Crystal  System  Theory  Remark  Result
clean Ru(0001)  bis(cyclopentadienyl)dimethylhafnium adsorbed on a full inhibitor layer of acetylacetone (enol) (bound by Hacac → C5H7O2* + ½ H2; 2.5 per nm²), less one molecule per cell,, 1.57 nm² cell  r2SCAN+rVV10  not checked against measurements  molecular adsorption energy (negative if bound) -1.15 eV
clean Cu(111)  reaction [C2H3O2]* + Ru(PhEt)(Et-chd) → [C2H3O2]Ru(PhEt)* + Et-chd (Ru(PhEt)(Et-chd) = (1-ethyl-1,4-cyclohexadiene)(ethylbenzene)ruthenium) at a full inhibitor layer of acetic acid (bound by AcOH → C2H3O2* + ½ H2; 6.7 per nm²), less one molecule per cell,, 1.48 nm² cell  rev-vdW-DF2//r2SCAN+rVV10  not checked against measurements; from a constrained structure, not a true saddle; the products lie above the transition state  transition-state energy (relative to the separated reactants) 1.01 eV
a-HfO$_{2}$ (F coverage: 6.7 nm⁻²)  reaction MoO2Cl2 → MoO2Cl* + Cl* at a full inhibitor layer of (dimethylamino)trimethylsilane (bound by SiMe3(NMe2) + F* → C2H6N* + SiC3H9F; 2.5 per nm²), 1.19 nm² cell  ωB97M-V//r2SCAN+rVV10  not checked against measurements; from a constrained structure, not a true saddle; one patch of a glass that a learned potential made; the slab has a lower form  transition-state energy (relative to the separated reactants) -0.93 eV; activation barrier (from the adsorbed state) 0.35 eV; shift of the transition-state energy by the inhibitor (inhibited less uninhibited surface, each at its best site) 0.02 eV
TiN(111) capped by 1 ML O in the next-layer N positions, with one in three O bearing H  bis(ethylcyclopentadienyl)ruthenium adsorbed on a full inhibitor layer of 3-hexyne (bound by hexyne + H* → C6H11*; 3.1 per nm²), 1.62 nm² cell  transition-state theory on r2SCAN+rVV10  not checked against measurements; with estimated vibrations  log10 of the rate constant of molecular desorption in s⁻¹ (150 °C) 11.9
bare W(110)  HfCl4 adsorbed on a full inhibitor layer of pinacolborane (bound by HBpin → BC6H12O2* + ½ H2; 2.7 per nm²), 1.48 nm² cell  r2SCAN+rVV10  not checked against measurements; it binds more strongly between the inhibitors  molecular adsorption energy (negative if bound) -0.44 eV
α-cristobalite SiO$_{2}$(101) with a surface Si-H density of 4.9 nm⁻²  reaction Si-H* + Hf(MeCp)2Me(OMe) → Si-OMe* + HfH(MeCp)2Me (Hf(MeCp)2Me(OMe) = methoxo(methyl)bis(methylcyclopentadienyl)hafnium), 1.63 nm² cell  r2SCAN+rVV10  -  length of the new Si-O bond in the product 1.61 Å